Formula	Case	Functional	Maximum F–W–N valence angle [degrees]
gaseous WF5(NHMe)	name: pentafluoro(methylamido)tungsten	ωB97X-D3(BJ)	176